First-principles data

According to r2SCAN+rVV10, Im-3m Cs(110)/F-43m BP(110) has a shortest distance across of 3.22 Å and an interface dipole of -2.67 eV.